Simulation summary

Formula, Symmetry, Method, Volume [A^3/atom]
Na4CuTl3, P-4m2, PBE, 25.3